Computed values

DFT-r2SCAN gives a Si dangling bond back-bonded to three C atoms near the SiO2/4H-SiC(1-100) interface (0.2 Å into the 4H-SiC from interface 1, total charge 0, reaction: Si• + H2O → Si-OH + H) (remark: one path at one site in one model; not checked against measurements) an energy change from the isolated neutral dangling bond and gaseous H2O to the initial state of -0.38 eV and a ΔETS vs. DB⁰ + H2O(g) of 0.69 eV.